Simulation summary

Crystal  Symmetry  Case  Method  Remark  Result
cubic perovskite BaMoO3  Pm-3m  Cd substituting for Mo, 1 in 8  PBEsol  doubtful  substitution energy 2.59 eV
rhombohedral AlC2KO6  No. 148  neutral O interstitial, 40-atom host supercell, chemical potentials taken from the elemental phases  r²SCAN  -  formation energy 2.31 eV